cubic LaAlO3(100)/tetragonal BaO2(001) junction by r²SCAN+rVV10 -> work of separation 1.68 J/m², shortest interatomic distance across the interface 1.88 Å, interfacial dipole 1.11 eV
cubic KTaO3(110)/orthorhombic Sr2Nb2O7(010) junction by r²SCAN+rVV10 -> work of separation 0.953 J/m², shortest interatomic distance across the interface 2.43 Å, interfacial dipole -0.131 eV
L12 ScRh3(110)/cubic BeS(110) junction by r²SCAN+rVV10 (remark: this method failed a lab check: work of separation) -> work of separation 1.81 J/m²
F-43m BeTe(110) on F-43m CdTe(110) by r²SCAN+rVV10 -> work of separation 0.0923 J/m², shortest interatomic distance across the interface 2.58 Å, interfacial dipole 0.183 eV
P42/mnm MgH2(100) on Pm-3m BaSnO3(100) by r²SCAN+rVV10 -> work of separation 1.47 J/m², shortest interatomic distance across the interface 1.82 Å, interfacial dipole 0.993 eV
fcc Pt(111)/trigonal Ge2Sb2Te5(0001) junction by r²SCAN+rVV10 (remark: this method failed a lab check: work of separation) -> work of separation 1.62 J/m²
cubic Ir(111)/cubic YMg(111) junction by r²SCAN+rVV10 -> work of separation 4.23 J/m², shortest interatomic distance across the interface 2.72 Å, V_CPD 2.86 eV
P21/c HfO2(111) on I-42m Ag2ZnSnS4(110) by r²SCAN+rVV10 -> work of separation 0.789 J/m², shortest interatomic distance across the interface 2.00 Å, interfacial dipole -0.428 eV
tetragonal TiAl3(112)/orthorhombic ZnSiN2(010) junction by r²SCAN+rVV10 (remark: this method failed a lab check: work of separation) -> work of separation 2.54 J/m²
P63/mmc Zn(0001) on Pm-3m Cu3Au(111) by r²SCAN+rVV10 -> work of separation 2.45 J/m², shortest interatomic distance across the interface 2.60 Å, V_CPD -0.779 eV
tetragonal TiSb2(101)/cubic CaO(100) junction by r²SCAN+rVV10 (remark: this method failed a lab check: work of separation) -> work of separation 0.797 J/m²
c-BN(110)/hexagonal MgTe(11-20) junction by r²SCAN+rVV10 -> work of separation 0.397 J/m², shortest interatomic distance across the interface 2.28 Å, interfacial dipole -0.221 eV